Calculated properties

HSE06 on r2SCAN geometries predicts that a Zn atom (neighbours O at 1.90, 1.91 and 1.95 Å; H at 1.69 Å; nearest metal Zn at 2.96 Å; 1.69 Å from the defect) at an O vacancy holding one H (charge +1; as H on metal; the missing O was bonded to 2 In and 2 Zn; nearest metals Zn at 1.9 Å, In at 2.0 Å, In at 2.2 Å, Zn at 2.4 Å and Zn at 3.0 Å) in amorphous In-Ga-Zn oxide (In:Ga:Zn = 5:1:6) (remark: such values missed their lab check; a learned potential made the glass) has a zinc-67 quadrupolar coupling C_Q of 17.3 MHz and a η_Q of 0.66. DD-RSH-CAM predicts that interstitial Si in cubic Sc2O3 in Ia-3 (remark: a lower state may be missing; a further charge may be stable; this method missed its lab check) has a highest thermodynamically stable charge state of 4 e and a lowest value of q among the stable charge states of -2 e. ωB97M-V//ωB97X-D3(BJ) predicts that gaseous TiF4(OMe2) (name: (dimethyl ether)tetrafluorotitanium) has an O 2p character of the orbital vacated on vertical ionization of 64 %, a H 1s character of the orbital vacated on vertical ionization of 21 %, a C 2p character of the orbital vacated on vertical ionization of 9 % and a r_rms (ionized orbital, vertical ionization) of 1.5 Å. LAK predicts that Si on Zr's site in a stack of orthorhombic Hf0.5Zr0.5O2 between W(001) electrodes with 6.0 more O per nm² (3.5 Å from the electrode's outer plane at interface 1, in the orthorhombic Hf0.5Zr0.5O2, at a site bonded to 7 O, 7.5×10¹³ per cm²) (remark: one site in one model; the defect moves or rebonds away from this site; includes a wider rearrangement of the stack; far spins add noise; not checked against measurements) has a defect formation energy at the Fermi level of the electrode, relative to Si and hcp Zr of 3.99 eV. r2SCAN+rVV10 predicts that the reaction Si-Si + H2O → Si-OH + H-Si of one molecule with one Si-Si bond in a-Si:H with C_H = 10 at.% (simulation cell: H12Si108) (at one 2.37 Å bond picked as typical, with the attacked Si bonded to 4 Si, and the leaving Si to 4 Si at angles of 90°, 96° and 116° to the bond) (remark: barely checked against measurements; a learned potential made the glass; some cells of the glass have a lower form; probably about 0.2 eV too low, to judge by coupled cluster on molecules; the highest of 2 saddles; a higher saddle may lie on the way) has a barrier height ΔE‡ relative to the infinitely separated molecule and glass of 2.66 eV. HSE06 on r2SCAN geometries gives an O atom (bonded to 3 In and 1 Ga; 2.83 Å from the defect) (the lower in coupling of 2 such) at an O vacancy holding one H (charge +1; as H on metal; the missing O was bonded to 4 In; nearest metals In at 2.0 Å, In at 2.3 Å, In at 2.6 Å, In at 2.7 Å and Ga at 3.4 Å) in amorphous In-Ga-Zn oxide (In:Ga:Zn = 10:1:1) (remark: such values missed their lab check; a learned potential made the glass) a ¹⁷O QCC (C_Q) of -2.95 MHz. rev-vdW-DF2 gives the reaction SiF2N(CH3)2* → N(CH3)2* + SiF2* on Si-terminated tetragonal MoSi2(112) (remark: this method missed its lab check) a reaction barrier measured from the adsorbed reactant of 0.69 eV. r2SCAN ΔSCF on r2SCAN+rVV10 geometries predicts that an O atom (bonded to 3 Ge of the surface) of reacted O3 (split into O (on Ge) and O2 (on Ge)) on clean Ge(100)-p(2×2) surface with asymmetric dimers (coverage 0.78 per nm²) (remark: other products may be lower) has an O 1s binding energy (referenced to the vacuum level of the adsorbate-free surface, calibrated to one measured line) of 535.75 eV. rev-vdW-DF2 predicts that the band of the C-H stretch of CH3 bonded to N (the 3rd highest in wavenumber of 4 such; one mode per cell) at the reacting site after the step N-H* + Hf(NEtMe)4 → N-Hf(NEtMe)3* + HNEtMe on β-Si3N4(0001) with 6.0 NH2/nm² and 6.0 NH/nm² (1.5 nm² cell) (remark: the product may have lower forms) has a mean internuclear distance r of the bonds taking part in the stretch of 1.108 Å. PBEsol + defect scattering theory gives Sc on Si's site in ScSi in Cmcm (remark: not checked against measurements) a Δρ_0,avg/c in the dilute limit of 76.7 μΩ cm per at.%. RPBE on rescaled PBEsol geometries gives the [011]-oriented step edge on the (100) face of copper in Fm-3m, no. 225 (unreconstructed, one layer high, from the vicinal (11 -1 1) surface with terraces 13.9 Å wide) (remark: the same calculation in r2SCAN+rVV10 missed its lab check) a step energy per repeat unit along the edge of 118 meV and a step formation energy β per unit length of 45.4 meV/Å. transition-state theory on r2SCAN+rVV10 gives the reaction Si-O + H2S → Si-SH + H-O of one molecule with one Si-O bond in organosilica glass (SiCOH) with Si:CH3 = 3:2 (model composition Si27C18O45H54) (at one 1.62 Å bond picked as typical, with the attacked Si bonded to 4 O, and the leaving O to 2 Si at an angle of 139° to the bond) (remark: not checked against measurements; the glass is a bond-switching model; rough, as the saddle's unstable mode wasn't resolved; no tunnelling or back reaction) a log₁₀(k_0/s⁻¹) at 25 °C, with the zero-point term absorbed into the prefactor k_0 of 11.3, a log10(k/s⁻¹) at 400 °C, with the molecule already next to the bond of -5.3, a log10 per-bond rate (s⁻¹, equilibrated with 1 bar of gas, 400 °C) of -9.5, a log₁₀(k_0/s⁻¹) at 400 °C, with the zero-point term absorbed into the prefactor k_0 of 11.1, a log10(k/s⁻¹) at 900 °C, with the molecule already next to the bond of 1.6 and a log10 per-bond rate (s⁻¹, equilibrated with 1 bar of gas, 900 °C) of -3.3. transition-state theory on optB88-vdW//r2SCAN+rVV10 gives the reaction C2H3O2* + NH3 → AcOH + NH2* at a full inhibitor layer of acetic acid (bound by AcOH → C2H3O2* + ½ H2; 7.6 per nm²) on clean ruthenium (0001) surface (1.57 nm² cell, gas at 10 Pa) (remark: r2SCAN+rVV10 missed its lab check on layers' densities and losses; includes a rearrangement of the surface) a base-10 logarithm of the per-site net rate in s⁻¹ at 150 °C, assuming no competing reactions of -11.4, a base-10 logarithm of the per-site net rate in s⁻¹ at 250 °C, assuming no competing reactions of -9.1, a base-10 logarithm of the per-site net rate in s⁻¹ at 350 °C, assuming no competing reactions of -7.5 and a base-10 logarithm of the per-site net rate in s⁻¹ at 450 °C, assuming no competing reactions of -6.3. TASK predicts that V_N near the Si3N4/Al0.25Ga0.75N interface on the polar faces of Al0.25Ga0.75N (3.3 Å into the Al0.25Ga0.75N from interface 2, the N face, (000-1), of Al0.25Ga0.75N against Si3N4, at a site bonded to 1 Al + 3 Ga) (remark: one site in one model; shallow levels aren't counted) has a stable charge state at the VBM of Al0.25Ga0.75N of 3 e and a stable charge state at the CBM of Al0.25Ga0.75N of -1 e. rev-vdW-DF2 predicts that AlH(CH3)2I(ads) → AlH(CH3)I(ads) + CH3(ads) on mixed-terminated (Al/Sc) Al3Sc(111) (remark: this method missed its lab check; only an estimate, as no saddle converged; further bonds break past the saddle) has a reaction barrier measured from the adsorbed reactant of 0.94 eV. scalar-relativistic r2SCAN predicts that an isolated neutral Co–Nb atom pair (lowest electronic state found, the interaction energy over the bare nuclei's repulsion) (remark: not checked against measurements; r2SCAN's free Co atom has a configuration that isn't the lowest in CCSD(T)) has a screening function φ(0.9 Å) of 0.00944, a screening function φ(1 Å) of 0.00614, a screening function φ(1.1 Å) of 0.00394, a screening function φ(1.2 Å) of 0.00244, a screening function φ(1.3 Å) of 0.00142 and a screening function φ(1.4 Å) of 0.000741. PBEsol on HSE06 geometries gives interstitial H (charge -1; 0.4 Å into the Si from the Si/SiO2 interface at the channel's upper face; nearest its centre are H at 0.0 Å, Si at 1.6 Å and O at 2.3 Å) in a stack of HfO2/SiO2/(001) Si heterostructure (remark: atoms' shifts narrowly missed their lab check; one small model of the interface) a defect-induced Si 2p BE shift in the initial-state approximation (one atom, 1.6 Å from the defect center) of -0.97 eV, a defect-induced O 1s BE shift in the initial-state approximation (one atom, 2.3 Å from the defect center) of -1.08 eV, a defect-induced O 1s BE shift in the initial-state approximation (one atom, 2.6 Å from the defect center) of -0.39 eV, a defect-induced initial-state Si 2p binding-energy shift for one atom 2.7 Å from the defect center (lower-valued of 2 site types at that distance) of -0.79 eV, a defect-induced Si 2p XPS binding energy shift in the initial-state approximation for the one atom of the higher-valued of 2 types located 2.7 Å from the center of the defect of -0.23 eV and a defect-induced Si 2p BE shift in the initial-state approximation (one atom, 2.8 Å from the defect center) of -0.58 eV. ωB97M(2)//PBE0-D3(BJ) gives the gas-phase reaction Zn(NEt2)2 + NH3 → Zn(NH2)(NEt2) + HNEt2 (remark: not checked against measurements) a heat of reaction at 298 K (ΔH, negative if exothermic) of 5.1 kJ mol⁻¹. r2SCAN+rVV10 gives initially unmodified, bare monoclinic ZrO2(-111) in which 5.3 O per square nanometre have each given way to 2 F (1.33 nm² cell) a q_F from Bader charge analysis, averaged over added F with 2 Zr in the first coordination shell of -0.75 e and a mean F-Zr bond distance for added F coordinated to 2 Zr of 2.171 Å. r2SCAN+rVV10 predicts that acetylacetone (enol) adsorbed on Si(111), with one H on each top Si atom (coverage 0.87 per nm², intact) (remark: at best metastable, as a reacted form is lower in r2SCAN+rVV10) has a shortest nonbonded C···H distance between adsorbate C and surface H of 2.74 Å. r2SCAN with HSE06 band edges predicts that C on Al's site in YAl3N4 in Cm (an ordered alloy, on the 2a site with 4 N neighbours at a mean 1.96 Å) (remark: this method missed its lab check on levels) has a ZPL for capture of a valence-band hole (initial charge state -1) of 2.53 eV, a lattice reorganization energy λ (h⁺ capture, initial q = -1) of 1.16 eV, a mean phonon energy of the q → q + 1 hole-capture transition with q = -1 of 68 meV, a ΔE_b (classical, nonradiative hole capture, q = -1) of 0.40 eV and a PL FWHM (300 K, hole capture, initial charge -1) of 0.71 eV. optB88-vdW//rev-vdW-DF2 gives the reaction C2* → 2 C* on Si-terminated Mo3Si(110) (remark: the same calculation in rev-vdW-DF2 missed its lab check) a reaction barrier measured from the adsorbed reactant of 1.79 eV. ωB97M-V//ωB97X-D3(BJ) predicts that dissociative electron attachment to gas-phase MoO2Cl2(py) yielding Cl⁻ and MoO2Cl(py) (py: pyridine) (remark: not checked against measurements) has a thermodynamic energy threshold E_thr at 0 K of -0.42 eV. HSE06 on r2SCAN geometries predicts that a Ga atom (neighbours O at 1.80, 1.85, 1.90 and 1.92 Å; nearest metal Ga at 2.65 Å; 1.84 Å from the defect) at an O vacancy (charge +1; the missing O was bonded to 2 Ga and 1 Zn; nearest metals Ga at 1.8 Å, Zn at 2.1 Å, Ga at 2.2 Å, Zn at 2.8 Å and Ga at 3.2 Å) in amorphous In-Ga-Zn oxide (In:Ga:Zn = 2:3:1) (remark: a learned potential made the glass; it may ionize in a larger cell; this form is never the stable one in HSE06) has an integrated s spin density within the atom's PAW sphere of 0.004 electrons, an α minus β p-electron population in the atom's PAW sphere of 0.003 electrons and an on-site d spin population (PAW sphere) of 0.003 electrons.